Simulation summary

At the Boltzmann equation in r2SCAN+U level, BaCu3O4 in Cmmm (remark: without scattering by spins) shows a r2SCAN+U anisotropy ratio (max/min) of the lattice thermal conductivity at 300 K of 2.5, a lattice thermal conductivity along the least conductive direction at 300 K (r2SCAN+U) of 2.83 W/(m·K) and an orientation-averaged phonon thermal conductivity at T = 300 K from r²SCAN+U Boltzmann transport calculations of 5.55 W/(m·K).

According to Boltzmann equation in r2SCAN+U, Ti2VO4 in Fdd2 (remark: without scattering by spins) has a r2SCAN+U anisotropy ratio (max/min) of the lattice thermal conductivity at 300 K of 1.5, a lattice thermal conductivity along the least conductive direction at 300 K (r2SCAN+U) of 8.41 W/(m·K) and an orientation-averaged phonon thermal conductivity at T = 300 K from r²SCAN+U Boltzmann transport calculations of 10.31 W/(m·K).